{"formula": "TaIr7", "sg": "Fm-3m, No. 225", "case": "temp. 600 K", "xc": "r2SCAN meta-GGA", "cutoff frequency for 50% of the phonon heat transport [cm-1]": 103, "cutoff frequency for 90% of the phonon heat transport [cm-1]": 142}
{"formula": "Pt3CrO8", "sg": "P63mc, No. 186", "case": "temp. 300 K", "xc": "r2SCAN meta-GGA", "cutoff frequency for 50% of the phonon heat transport [cm-1]": 66, "cutoff frequency for 90% of the phonon heat transport [cm-1]": 170}
{"formula": "Pd2P2O7", "sg": "C2/c, No. 15", "case": "temp. 600 K", "xc": "r2SCAN meta-GGA", "cutoff frequency for 50% of the phonon heat transport [cm-1]": 49, "cutoff frequency for 90% of the phonon heat transport [cm-1]": 165}
{"formula": "ZnAl10O16", "sg": "R3m, No. 160", "case": "temp. 600 K", "xc": "r2SCAN meta-GGA", "cutoff frequency for 50% of the phonon heat transport [cm-1]": 103, "cutoff frequency for 90% of the phonon heat transport [cm-1]": 264}
{"formula": "CuMnIn4S8", "sg": "R3m, No. 160", "case": "temp. 300 K", "xc": "r2SCAN meta-GGA", "cutoff frequency for 50% of the phonon heat transport [cm-1]": 37, "cutoff frequency for 90% of the phonon heat transport [cm-1]": 93}
{"formula": "CsDyCdTe3", "sg": "Cmcm, No. 63", "case": "temp. 300 K", "xc": "r2SCAN+rVV10", "cutoff frequency for 50% of the phonon heat transport [cm-1]": 31, "cutoff frequency for 90% of the phonon heat transport [cm-1]": 78}
{"formula": "AlTi4N3 MAX phase", "case": "temp. 600 K", "xc": "r2SCAN meta-GGA", "cutoff frequency for 50% of the phonon heat transport [cm-1]": 176, "cutoff frequency for 90% of the phonon heat transport [cm-1]": 267}
{"formula": "LaMnSbO", "sg": "P4/nmm, No. 129", "case": "temp. 300 K", "xc": "r2SCAN meta-GGA", "cutoff frequency for 50% of the phonon heat transport [cm-1]": 51, "cutoff frequency for 90% of the phonon heat transport [cm-1]": 172}
{"formula": "LaYZn2As2O2", "sg": "P4mm, No. 99", "case": "temp. 600 K", "xc": "r2SCAN meta-GGA", "cutoff frequency for 50% of the phonon heat transport [cm-1]": 63, "cutoff frequency for 90% of the phonon heat transport [cm-1]": 380}
{"formula": "AuGaS2", "sg": "Cc, No. 9", "case": "temp. 600 K", "xc": "r2SCAN meta-GGA", "cutoff frequency for 50% of the phonon heat transport [cm-1]": 28, "cutoff frequency for 90% of the phonon heat transport [cm-1]": 95}
{"formula": "Ba2GeTe2Se2", "sg": "P21/m", "case": "at 300 K", "xc": "r2SCAN+rVV10", "cutoff frequency for 50% of the phonon heat transport [cm-1]": 25, "cutoff frequency for 90% of the phonon heat transport [cm-1]": 79}
{"formula": "Li2NiO3", "sg": "C2/m, No. 12", "case": "temp. 600 K", "xc": "r2SCAN+U", "cutoff frequency for 50% of the phonon heat transport [cm-1]": 136, "cutoff frequency for 90% of the phonon heat transport [cm-1]": 373}
{"formula": "Cu2HgGeTeS3", "sg": "Cm, No. 8", "case": "temp. 300 K", "xc": "r2SCAN meta-GGA", "cutoff frequency for 50% of the phonon heat transport [cm-1]": 25, "cutoff frequency for 90% of the phonon heat transport [cm-1]": 82}
{"formula": "Ca3Se2S", "sg": "Immm", "case": "at 600 K", "xc": "r2SCAN+rVV10", "cutoff frequency for 50% of the phonon heat transport [cm-1]": 70, "cutoff frequency for 90% of the phonon heat transport [cm-1]": 136}
{"formula": "rhodonite (MnSiO3)", "sg": "P-1", "case": "at 600 K", "xc": "r2SCAN+U", "cutoff frequency for 50% of the phonon heat transport [cm-1]": 58, "cutoff frequency for 90% of the phonon heat transport [cm-1]": 478}
{"formula": "NbBr4", "sg": "C2/m, No. 12", "case": "temp. 300 K", "xc": "r2SCAN+rVV10", "cutoff frequency for 50% of the phonon heat transport [cm-1]": 37, "cutoff frequency for 90% of the phonon heat transport [cm-1]": 141}
{"formula": "MgZr4O9", "sg": "C2/m, No. 12", "case": "temp. 300 K", "xc": "r2SCAN meta-GGA", "cutoff frequency for 50% of the phonon heat transport [cm-1]": 90, "cutoff frequency for 90% of the phonon heat transport [cm-1]": 203}
{"formula": "Sr6CdHf(BO3)6", "sg": "R-3, No. 148", "case": "temp. 300 K", "xc": "r2SCAN meta-GGA", "cutoff frequency for 50% of the phonon heat transport [cm-1]": 45, "cutoff frequency for 90% of the phonon heat transport [cm-1]": 129}
{"formula": "LaVO4", "sg": "I41/a, No. 88", "case": "temp. 600 K", "xc": "r2SCAN meta-GGA", "cutoff frequency for 50% of the phonon heat transport [cm-1]": 69, "cutoff frequency for 90% of the phonon heat transport [cm-1]": 334}
{"formula": "CuBe2GaSe4", "sg": "I-42m, No. 121", "case": "temp. 300 K", "xc": "r2SCAN meta-GGA", "cutoff frequency for 50% of the phonon heat transport [cm-1]": 49, "cutoff frequency for 90% of the phonon heat transport [cm-1]": 128}
{"formula": "Li2CuW2O8", "sg": "P-1, No. 2", "case": "temp. 600 K", "xc": "r2SCAN meta-GGA", "cutoff frequency for 50% of the phonon heat transport [cm-1]": 57, "cutoff frequency for 90% of the phonon heat transport [cm-1]": 305}
{"formula": "K4GeO4", "sg": "P-1, No. 2", "case": "temp. 300 K", "xc": "r2SCAN meta-GGA", "cutoff frequency for 50% of the phonon heat transport [cm-1]": 44, "cutoff frequency for 90% of the phonon heat transport [cm-1]": 173}
{"formula": "Na2TiF6", "sg": "P321, No. 150", "case": "temp. 300 K", "xc": "r2SCAN meta-GGA", "cutoff frequency for 50% of the phonon heat transport [cm-1]": 36, "cutoff frequency for 90% of the phonon heat transport [cm-1]": 166}
{"formula": "Ca5(PO4)3Br", "sg": "P63/m", "case": "at 300 K", "xc": "r2SCAN meta-GGA", "cutoff frequency for 50% of the phonon heat transport [cm-1]": 55, "cutoff frequency for 90% of the phonon heat transport [cm-1]": 200}